We ran hybrid DFT (HSE06) on the (010) surface of AlSb in Cm (4.8 Å thick) (remark: doubtful: it includes the strain energy of another functional's geometry) and found that its surface energy is 0.43 J/m².
When neutral antisite Ta on the W sublattice (TaW) in S₄TaW in Pmmn (24-atom simulation cell, with respect to the elemental phases) is calculated with MS1 (remark: doubtful: it includes the strain energy of another functional's geometry), the defect formation energy is -0.72 eV.
When CaGaLaS₄ in P2₁/m is calculated with hybrid DFT (HSE06), the volume is 23.6 Å³ per atom.
We ran hybrid DFT (HSE06) on Mn2AgAl3 in P4/mmm and found that its density of states within about 0.2 eV of the Fermi level is 0.271 states/eV per atom, its spin polarisation near the Fermi level is -23.62 % and its largest spin moment on one atom is 3.558 μB.
When a N atom occupying an O lattice site (NO) in BeO in Pm3̄n (1/24 substitution) is calculated with GW (G0W0@r²SCAN) (remark: doubtful), the computed widest gap near the Fermi level is 3.887 eV. In experiments on undoped BeO (P63mc), the band gap is 10.6 eV.
When a two-dimensional structure of CrS₅SeTa₂ in Cm (layer count 2) is calculated with DFT (PBEsol), the computed band gap is 0.00 eV.
When IrRhV₃ in Cmmm is calculated with MS-PBEl, the computed band gap is 0.00 eV.
When the (110) surface of AlMnPtRh in F4̄3m (4.3 Å thick) is calculated with WC (remark: doubtful: it includes the strain energy of another functional's geometry), the surface energy is 1.83 J/m².
We ran DFT (r2SCAN) on Rb4K8SbAsBi2 in Imm2 (remark: doubtful) and found that its hole mass (harmonic mean over directions) is 4.713 m_e.
We ran DFT (r2SCAN) on the (010) surface of Mn2Rh3Ge in Cmmm (12.8 Å film) and found that its work function is 4.60 eV.
We ran DFT (r2SCAN) on the (112̄0) surface of Ag₂Cu₇ in P3̄1m (4.6 Å thick) and found that its work function is 4.47 eV.
We ran DFT (PBEsol) on a neutral Ir vacancy (site 3 of 4) in Nb2CrIr9 in P4/mmm (48-atom cell, from the pure elements) and found that its defect formation energy is 3.02 eV.
We ran HISS on the (112̄0) surface of AsIn₅P₄ in R3̄m (7.7 Å thick) (remark: doubtful) and found that its density of states within about 0.2 eV of the Fermi level is 0.202 states/eV per atom.
We ran DFT (r2SCAN) on the (11-20) surface of SrAu6Ge in R-3m (17.1 Å film) and found that its surface energy is 0.81 J/m².
We ran PET-MAD-S 1.6 (machine-learned potential) on Cs2BiF6 in P-3m1 and found that its volume is 20.4 Å³ per atom.
We ran SevenNet-0 (machine-learned potential) on AgCu₇ in P6̄m2 and found that its volume is 12.6 Å³ per atom.